First-principles data

Within B3LYP-D4/C-PCM with no outer waters, the uncharged aqueous species [Cu(C$_{2}$H$_{3}$O$_{2}$)$_{2}$(H$_{2}$O)$_{3}$] (square pyramidal, doublet, ligand bound by 2 carboxyl O; ligand, in any protonation state: acetate) is found to have a bond length from Cu to the ligand's carboxyl O of 1.968 Å, a shortest bond length from Cu to water of 2.020 Å and a longest bond length from Cu to water of 2.312 Å.
the aqueous species Cu(C$_{3}$H$_{5}$O$_{3}$)(H$_{2}$O)$_{4}$⁺ (octahedral, doublet, ligand bound by 1 alcohol OH and 1 carboxyl O, protonated at coordinated alcohol O; ligand, in any protonation state: L-lactate) was studied in B3LYP-D4/C-PCM with no outer waters, where its bond length from Cu to the ligand's carboxyl O equals 1.936 Å, its bond length from Cu to the ligand's alcohol OH equals 2.036 Å, its shortest bond length from Cu to water equals 2.020 Å and its longest bond length from Cu to water equals 2.353 Å.
aqueous [Cu(C3H2O4)2(H2O)]²⁻ (square pyramidal, doublet, ligand bound by 4 carboxyl O; ligand, in any protonation state: malonate) was studied in B3LYP-D4/C-PCM with no outer waters, where its bond length from Cu to the ligand's carboxyl O equals 1.975 Å and its bond length from Cu to water equals 2.374 Å.
the uncharged aqueous species [Cu(C$_{3}$H$_{2}$O$_{4}$)(H$_{2}$O)$_{3}$] (square pyramidal, doublet, ligand bound by 2 carboxyl O; ligand, in any protonation state: malonate) was studied in B3LYP-D4/C-PCM with no outer waters, where its bond length from Cu to the ligand's carboxyl O equals 1.937 Å, its shortest bond length from Cu to water equals 2.037 Å and its longest bond length from Cu to water equals 2.301 Å.